CaF2 [Fm-3m], La on Ca's site next to O on F's site, charge 0, atom: O with 1 La at 2.17 Å, 3 Ca at 2.31 Å and 3 F at 2.81 to 2.82 Å, part of the defect | PBEsol ΔSCF on r2SCAN geometries (remark: such values missed their lab check) | O 1s XPS chemical shift vs. O on the F site (q = -1) 1.32 eV
amorphous 2:1:3 indium-gallium-zinc oxide, O atom (neighbours Ga at 1.91 Å (which has 4 O), Zn at 2.10 Å (4 O), Zn at 2.17 Å (4 O), In at 2.26 Å (5 O); 2.95 Å from the defect) at interstitial H (charge -1; as H on metal; nearest metals Zn at 1.7 Å, Zn at 1.8 Å, Zn at 1.9 Å, Ga at 3.5 Å and In at 3.5 Å) | HSE06 ΔSCF on r2SCAN geometries (remark: not checked against measurements; a learned potential made the glass; usually not the lowest form at this charge; includes a lasting rearrangement of the glass; without the cell's charged background, about 0.2 eV higher per unit of positive charge) | O 1s XPS binding energy shift vs. the mean over O atoms in the defect-free film 0.46 eV
amorphous Al2O3/amorphous SiO2 heterostructure, O atom (bonded to 1 Si at 1.69 Å and 2 Al at 1.87 to 1.88 Å; 2.8 Å from the defect's centre; 0.1 Å into the amorphous SiO2 from the interface) at an O vacancy with added 2 H (charge +2; 1.8 Å into the amorphous Al2O3 from the interface) in a stack | HSE06 ΔSCF (remark: atoms' shifts narrowly missed their lab check; one small model of the interface; includes a wider rearrangement of the stack) | change in the same atom's O 1s binding energy on introducing the defect 1.71 eV
amorphous HfO2 on amorphous Al2O3, O atom (bonded to 4 Hf at 2.11 to 2.59 Å; 4.5 Å from the defect's centre; 3.4 Å into the amorphous HfO2 from the other interface) at an O vacancy (charge +1; spin moment 1 μB; 4.1 Å into the amorphous HfO2 from the interface) in a stack | PBEsol ΔSCF on HSE06 geometries (remark: atoms' shifts narrowly missed their lab check; one small model of the interface; the mean of any spin-split line; includes a wider rearrangement of the stack) | O 1s binding energy shift relative to the average inside the defect-free amorphous HfO2 -0.10 eV
amorphous In-Ga-Zn oxide (In:Ga:Zn = 2:1:2), O atom (of a hydroxyl; neighbours Zn at 2.03 Å (which has 4 O), In at 2.08 Å (5 O); H at 0.973 Å; 0.97 Å from the defect) at an O vacancy holding two H (charge +2; as one H on metal and a hydroxyl; the missing O was bonded to 2 In and 1 Zn; nearest metals In at 1.8 Å, Zn at 2.5 Å, Zn at 2.7 Å, In at 2.8 Å and Zn at 3.2 Å) | LAK ΔSCF on r2SCAN geometries (remark: a learned potential made the glass; the structure isn't a minimum in HSE06; includes a lasting rearrangement of the glass; without the cell's charged background, about 0.2 eV higher per unit of positive charge) | O 1s XPS binding energy shift vs. the mean over O atoms in the defect-free film 1.59 eV
hexagonal La2O3 [P-3m1], (Ge_La + Zr_La) complex, charge -2, atom: O with 1 Zr at 2.03 Å and 2 La at 2.32 to 2.33 Å, 2.0 Å from the defect | PBEsol ΔSCF on r2SCAN geometries (remark: such values missed their lab check) | ΔEB(O 1s) relative to the same site in the perfect lattice -0.14 eV | O 1s BE shift referenced to the mean over O sites in the pristine host -0.01 eV
orthorhombic Hf0.5Zr0.5O2 between TiN(111) electrodes with 5.6 more O per nm², O atom (bonded to 1 Ti at 1.92 Å and 2 Zr at 2.00 to 2.06 Å; 2.5 Å from the defect's centre; 1.9 Å into the orthorhombic Hf0.5Zr0.5O2 from the electrode's outer plane that the polarization points away from) at interstitial N (1.4 Å outside the electrode's outer plane that the polarization points away from) in a stack | LAK ΔSCF on r2SCAN geometries (remark: atoms' shifts narrowly missed their lab check; one small model of the interface; the oxide has a head-to-head domain wall; includes a wider rearrangement of the stack; atoms move off their sites; the shift's zero is unsure by a few tenths of an eV) | ΔEB(O 1s) relative to the mean defect-free o-Hf0.5Zr0.5O2 line at 3–5.5 Å from the metal -1.72 eV
amorphous Al2O3/amorphous In3GaZn2O8 heterostructure, O atom (bonded to 2 Al at 1.71 to 1.75 Å and 1 In at 2.16 Å; 2.9 Å from the defect's centre; 0.9 Å into the amorphous In3GaZn2O8 from the interface) at an O vacancy (charge +2; 1.2 Å into the amorphous Al2O3 from the interface) in a stack | HSE06 ΔSCF (remark: atoms' shifts narrowly missed their lab check; one small model of the interface; includes a wider rearrangement of the stack) | O 1s binding energy shift relative to the average inside the defect-free amorphous In3GaZn2O8 0.94 eV
a-GaZnO (Ga:Zn = 2:1), O atom (neighbours Ga at 1.84 Å (which has 4 O), Ga at 1.87 Å (3 O), Zn at 1.95 Å (4 O); 2.62 Å from the defect) at an O vacancy holding two H (charge 0; as two H on metals; the missing O was bonded to 2 Ga and 1 Zn; nearest metals Ga at 1.7 Å, Ga at 1.9 Å, Zn at 2.0 Å, Zn at 3.0 Å and Ga at 3.1 Å) | r2SCAN ΔSCF (remark: not checked against measurements; a learned potential made the glass) | O 1s XPS binding energy shift vs. the mean over O atoms in the defect-free film -0.06 eV
amorphous 1:2:1 indium-gallium-zinc oxide, O atom (neighbours Zn at 1.94 Å (which has 4 O), Ga at 1.99 Å (4 O), In at 2.10 Å (4 O), Zn at 2.11 Å (5 O); 2.41 Å from the defect) at an O vacancy (charge +2; the missing O was bonded to 1 In, 1 Ga and 1 Zn; nearest metals Zn at 2.5 Å, In at 2.8 Å, Ga at 2.9 Å, Ga at 3.2 Å and Zn at 3.3 Å) | r2SCAN ΔSCF (remark: not checked against measurements; a learned potential made the glass; without the cell's charged background, about 0.2 eV higher per unit of positive charge) | O 1s XPS binding energy shift vs. the mean over O atoms in the defect-free film 0.50 eV
a-InZnO (In:Zn = 1:2), O atom (neighbours Zn at 1.83 Å (which has 3 O), Zn at 2.07 Å (4 O), Zn at 2.08 Å (4 O), Zn at 2.09 Å (4 O); 2.38 Å from the defect) at an O vacancy (charge +2; the missing O was bonded to 1 In and 3 Zn; nearest metals Zn at 2.1 Å, Zn at 2.3 Å, In at 2.6 Å, Zn at 2.9 Å and Zn at 2.9 Å) | HSE06 ΔSCF on r2SCAN geometries (remark: not checked against measurements; a learned potential made the glass; without the cell's charged background, about 0.2 eV higher per unit of positive charge) | O 1s XPS binding energy shift vs. the mean over O atoms in the defect-free film 0.60 eV
low-cristobalite SiO2 (101) facet terminated by single silanols at 4.9/nm², O atom (in a molecule with no bond to the surface; bonded to C and Ni; one of 4 alike) of intact adsorbed Ni(acac)2, coverage 0.61 per nm² | r2SCAN ΔSCF on r2SCAN+rVV10 geometries (remark: not checked against measurements) | core-level O 1s binding-energy shift (relative to O bonded to C and Ni in gaseous Ni(acac)2) 0.85 eV | initial-state part of the O 1s shift (relative to O bonded to C and Ni in gaseous Ni(acac)2) 1.38 eV | final-state (screening) part of the O 1s shift (relative to O bonded to C and Ni in gaseous Ni(acac)2) -0.53 eV